According to DD-RSH-CAM, Ce on Y's site in YAG (Y3Al5O12) [Ia-3d] (remark: not checked against measurements) has a ZPL for capture of a valence-band hole (initial charge state 0) of 4.20 eV, an E_rel (h⁺ capture at q = 0) of 1.27 eV, an average phonon energy for hole capture in charge state 0 of 74 meV, a Huang–Rhys factor (lower bound) for hole capture in the 0 charge state of 17.3, a classical barrier height E_b for nonradiative h⁺ capture at q = 0 of 1.68 eV and a luminescence band maximum for radiative capture of a hole by the defect with charge 0 of 2.93 eV.

At the r2SCAN with HSE06 band edges + a polaron self-interaction correction level, a substitutional Er impurity at the Al site (Er_Al) in ordered Ga0.125Al0.875N [Cm] (ordered compound, not a random alloy, Wyckoff site 2a, 4 × N at d_avg = 1.90 Å) shows a zero-phonon line for electron capture in charge state +1 of 4.81 eV, a reorganization energy for electron capture by the q = +1 defect of 0.59 eV, a mean energy of the phonons coupled to electron capture by a center of charge +1 of 69 meV, a lower limit of the Huang-Rhys parameter for electron capture at q = +1 of 8.4, a classical ΔE_b for nonradiative electron capture at charge +1 of 7.63 eV and a free-to-bound emission linewidth at 300 K (electron capture in charge state +1) of 0.51 eV.

According to r2SCAN with HSE06 band edges, a substitutional Ti impurity at the Si site (Ti_Si) in ZrSiO4 [I41/amd] (remark: this method missed its lab check on levels) has a ZPL for capture of a valence-band hole (initial charge state -1) of 5.57 eV, an E_rel (h⁺ capture at q = -1) of 0.83 eV, an average phonon energy for hole capture in charge state -1 of 97 meV, a Huang–Rhys factor (lower bound) for hole capture in the -1 charge state of 8.6, a classical barrier height E_b for nonradiative h⁺ capture at q = -1 of 6.72 eV and a luminescence band width at 300 K for capture of a hole by the defect with charge -1 of 0.69 eV.

At the DD-RSH-CAM level, a substitutional Fe impurity at the In site (Fe_In) in ordered In0.25Al0.75P [P-43m] (ordered alloy) (remark: this method missed its lab check on levels) shows a zero-phonon line for electron capture in charge state 0 of 1.39 eV, a reorganization energy for electron capture by the q = 0 defect of 0.18 eV, a mean energy of the phonons coupled to electron capture by a center of charge 0 of 46 meV, a lower limit of the Huang-Rhys parameter for electron capture at q = 0 of 3.8, a classical ΔE_b for nonradiative electron capture at charge 0 of 2.11 eV and an emission peak energy for radiative electron capture in charge state 0 of 1.22 eV.